Simulation summary

r2SCAN gives Pd2Al3 (P-3m1) (D513 structure, in tension along [2-1-10], other stresses relaxed) an interatomic distance of the most elongated Pd-Al neighbor pair at 0% strain in tension of 2.565 angstrom, an interatomic distance of the most elongated Pd-Al neighbor pair at 1% strain in tension of 2.579 angstrom, an interatomic distance of the most elongated Pd-Al neighbor pair at 2.5% strain in tension of 2.601 angstrom, an interatomic distance of the most elongated Pd-Al neighbor pair at 5% strain in tension of 2.641 angstrom, an interatomic distance of the most elongated Pd-Al neighbor pair at 7.5% strain in tension of 2.681 angstrom and an interatomic distance of the most elongated Pd-Al neighbor pair at 10% strain in tension of 2.723 angstrom.